Calculated properties

* saddle point for the gas-phase AlCl3 + Si2H6 → Al(SiH3)Cl2 + SiH3Cl silylation reaction, via the spin-singlet route: ωB97X-D3(BJ) magnitude of the imaginary frequency 313 cm-1, total Hirshfeld charge on the first reactant's atoms -0.22 e
* splitting of adsorbed Ta(NH3)F into adsorbed Ta(NH3) and one fluorine adatom on the nitrogen-terminated (10-11) plane of epsilon-phase TaN: RPBE//rev-vdW-DF2 (remark: this method puts whole depositions too far uphill) reaction energy (each species adsorbed separately) 0.26 eV
* amorphous SiO2 with 4.1 OH per nm², reaction O-H* + HfCp(NMe2)3 → O-Hf(C5H5)(NMe2)2* + HNMe2 (HfCp(NMe2)3 = (cyclopentadienyl)tris(dimethylamido)hafnium) at a full inhibitor layer of bis(dimethylamino)dimethylsilane (bound by SiMe2(NMe2)2 + H* → SiC4H12N* + C2H7N; 2.1 per nm²), 1.45 nm² cell, gas at 10 Pa: transition-state theory on HSE06-D3(BJ)//r²SCAN+rVV10 (remark: not checked against measurements; an unconfirmed saddle; includes a rearrangement of the surface; one patch of a glass that a learned potential made; the slab has a lower form; with estimated vibrations) log10 of the reverse rate constant in s⁻¹ (250 °C) 6.0
* HfO2 on SiO2/Si(001), Si atom (bonded to 1 H at 1.47 Å, 2 O at 1.62 to 1.63 Å and 1 Si at 2.39 Å; bonded to the added H; 0.1 Å into the amorphous SiO2 from the Si/SiO2 interface at the channel's upper face) at interstitial H (charge +1; 1.3 Å into the amorphous SiO2 from the Si/SiO2 interface at the channel's upper face) in a stack: HSE06 ΔSCF (remark: atoms' shifts narrowly missed their lab check; one small model of the interface; the frozen core made Si's shifts 12% too large in test molecules; includes this model's interface dipole) core-level Si 2p binding-energy shift (relative to the mean line inside the Si without the defect) 2.22 eV
* MgF2(110) surface, ligand transfer F* + Si(CH3)4 → CH3* + SiF(CH3)3, which hands CH3 to a top Mg atom (originally bonded to 5 F), 1.58 nm² surface cell: rev-vdW-DF2//r²SCAN+rVV10 (remark: not checked against measurements; the ligand ends on another atom) reaction energy (from the separated reactants to the separated products) 1.37 eV, desorption energy of the gaseous product 0.32 eV
* a free-standing (-111) film of 6 cation layers cut from monoclinic (P21/c) HfO2, bare, doped with 1 Al for Hf and 1 interstitial H per 44 Å² cell, dopants in the outermost cation layer: one-shot HSE06 on r²SCAN+rVV10 orbitals and geometries (remark: not checked against measurements) solution energy (taking up corundum and H2O and giving off monoclinic HfO2) -0.128 eV per Al
* polar orthorhombic (Pca21) Hf0.5Zr0.5O2 with Ca on 3.12% of the cation sites and compensating vacancies on 1.56% of the O sites, -2% biaxial strain relative to the polar phase's (001) plane, lowest-energy orientation for this phase, one Zr16Hf15CaO63 SQS cell: HSE06 on r²SCAN+rVV10 geometries (remark: not checked against measurements) energy relative to the polar Pca21 film -27.9 meV per formula unit
* scandium trialuminide in Pm-3m, Sc_Al-V_Al pair: PBEsol + transition-state theory with r²SCAN vibrations (remark: the same calculation in r2SCAN missed its lab check on diffusion in compounds) log10 of the defect's own diffusion coefficient in cm²/s at 300 °C -12.1
* transfer of SiI3 from adsorbed cyclo[CH(SiI3)CHCHCHCH] to the Si-terminated (112) face of tetragonal MoSi2 to leave adsorbed Cp: harmonic transition-state theory on optB88-vdW//rev-vdW-DF2 (remark: the same calculation in rev-vdW-DF2 missed its lab check on barriers) log10 of the forward rate constant in s⁻¹ (200 °C) 2.2, log10 of the forward rate constant in s⁻¹ (300 °C) 4.3, log10 of the forward rate constant in s⁻¹ (400 °C) 5.8, log10 of the reaction probability per collision from the gas (300 °C) 0.0
* reaction H2* → 2 H* on Si-terminated C54-TiSi2(111) precovered with 8.8 Si per nm², surface cell area 1.36 nm²: optB88-vdW//rev-vdW-DF2 (remark: not checked against measurements) reaction energy (each species adsorbed separately) -0.32 eV
* reaction GeF3(NH2)(g) + e⁻ → GeF3⁺(g) + NH2(g) + 2e⁻: r²SCAN-D4//ωB97X-D3(BJ) (remark: not checked against measurements) thermochemical threshold energy at 0 K 13.80 eV
* gas-phase dissociation GaCl2(NHtBu) → GaCl(NHtBu) + Cl: ωB97M-V//ωB97X-D3(BJ) (remark: not checked against measurements) bond dissociation energy at 0 K 4.35 eV
* monoclinic zirconium dioxide, Sb_Zr, +1 charge state, 1 × 10²⁰ defects per cm³, excluding scattering by free carriers, isotropic average: r²SCAN + T-matrix and Boltzmann transport (remark: this method missed its lab check on dopants that give free carriers; the host's anharmonic force constants fit less well than usual) lattice thermal conductivity at 300 K (with only the defect's mass change) 10.7 W/(m K)
* H/O/TiN(111) with a full O layer on the next-layer N sites and an H:O ratio of 1:3, H sitting on O, reaction O-H* + Ru(tmm)(CO)3 → O-Ru(CO)3(tmm·H)* (Ru(tmm)(CO)3 = tricarbonyl(trimethylenemethane)ruthenium) at a full inhibitor layer of trimethoxy(propyl)silane (bound by Si(nPr)(OMe)3 + H* → SiC5H13O2* + CH4O; 1.8 per nm²), 1.62 nm² supercell: rev-vdW-DF2//r²SCAN+rVV10 (remark: not checked against measurements) reaction energy (from the separated reactants to the adsorbed products) 1.04 eV
* iron in Im-3m, Si solute substituting for Fe at the edge dislocation with Burgers vector 1/2⟨111⟩, b = 1/2⟨111⟩, ξ ∥ ⟨112⟩, (110) glide plane, defect repeated periodically every 7.0 Å along the line: r²SCAN on RPBE geometries (remark: this method missed its lab check; functionals differ widely in iron; may be wrong, to judge by measurements) binding energy to the dislocation (positive if they attract) 0.29 eV
* native oxide of tungsten, modeled as amorphous WO3 with 4.1 OH per nm², reaction [C4H12NSi]H* + MoCl5 → [C4H12NSi]MoCl4* + HCl at a full inhibitor layer of bis(dimethylamino)dimethylsilane (bound by SiMe2(NMe2)2 + 2 H* → SiC4H13N* + C2H7N; 2.0 per nm²), 1.46 nm² supercell, gas pressure 10 Pa: transition-state theory on optB88-vdW//r²SCAN+rVV10 (remark: not checked against measurements; a product has no bond to the surface, and might desorb; one patch of a glass that a learned potential made; other bonds change too; the reference layer relaxed to a lower form; with estimated vibrations) log10 of the net rate per site in s⁻¹, ignoring competing reactions (250 °C) 3.9, log10 of the net rate per site in s⁻¹, ignoring competing reactions (400 °C) 3.2, log10 of the net rate per site in s⁻¹, ignoring competing reactions (550 °C) 2.7